Calculated properties

| Compound | experiment | Method | Cell parameter a [Å] |
|---|---|---|---|
| B2 YTl | a = 3.751 Å (CsCl type, 298 K) | PBEsol | 3.737 |